Compound & System & Method & Remark & Result \\
\hline
gaseous MoCp(OH) & name: (cyclopentadienyl)(hydroxo)molybdenum & PBE0-D3(BJ)//ωB97X-D3(BJ) & the singlet is spin-contaminated, so the true gap is probably about twice this & electronic energy of the singlet relative to the triplet 0.24 eV \\
aqueous transformation of the reactants HF and In(OH)$_{2}$(OGa(OH)$_{2}$(H$_{2}$O))(H$_{2}$O) into the products GaF(OH)$_{2}$(H$_{2}$O) and In(OH)$_{3}$(H$_{2}$O) & pure water as a continuum only, non-dissociated solutes at 1 mol/L & PBE0-D3(BJ)/SMD//B3LYP-D4 & checked against only a few measurements; the continuum hydrates HF too weakly & Gibbs energy of reaction at 25 °C -3.1 kJ/mol \\